Calculated properties

According to DFT (LDA), a freestanding sheet of CoTeBr (Pmmn) (2 ML) has a mean density of states in a window of roughly ±0.2 eV centred on EF of 0.585 states/eV per atom and a maximum local spin moment of 0.000 μB. At the DFT-r2SCAN level, the (112̄0) surface of Cu₆NiCo (P3m1) (6.2 Å thick film) shows a mean density of states in a window of roughly ±0.2 eV centred on EF of 0.487 states/eV per atom, a spin polarization around the Fermi energy of -41.22 % and a maximum local spin moment of 2.093 μB. According to DFT (LDA), Al₃Co₂Ti (P4/mmm) has a mean density of states in a window of roughly ±0.2 eV centred on EF of 0.526 states/eV per atom. At the DFT-PBEsol level, Ni₄Pt₃ (R3̄m) shows a mean density of states in a window of roughly ±0.2 eV centred on EF of 1.618 states/eV per atom, a spin polarization around the Fermi energy of -55.52 %, an isotropic shear modulus μ (Hill approximation) of 84.15 GPa, a VRH-averaged elastic modulus E of 226.8 GPa, an elastic stiffness constant C11 of 428.5 GPa and an elastic stiffness constant C12 of 190.0 GPa.